Calculated properties

formula & system & theory & remark & result \\
\hline
gaseous Mn(MeCp)(CO)⁻ & anion of: carbonyl(methylcyclopentadienyl)manganese & ωB97M-V//ωB97X-D3(BJ) & spin-contaminated & ground-state spin multiplicity (2S + 1) 4 \\
gaseous Si2⁺ & cation of: disilicon & ωB97M-V//ωB97X-D3(BJ) & - & ground-state spin multiplicity (2S + 1) 4 \\
gaseous RuBr2 & - & ωB97M-V//PBE0-D3(BJ) & spin-orbit coupling is treated only roughly & ground-state multiplicity 5 \\
gaseous ZrCl(NMe2)2⁻ & anion of: chlorobis(dimethylamido)zirconium & ωB97M-V//ωB97X-D3(BJ) & - & ground-state spin multiplicity (2S + 1) 1 \\